Simulation summary

2H-MoS2 [P63/mmc], Nb on Mo's site next to a vacancy of S, 2H polytype, at the measured lattice, charge -1, atom: Mo with 5 S at 2.37 to 2.40 Å, 2.4 Å from the defect
functional: HSE06 ΔSCF on r2SCAN geometries
remark: such values missed their lab check, which had only other elements
binding-energy shift of the Mo 3d photoemission peak from its position in the defect-free material: -0.70 eV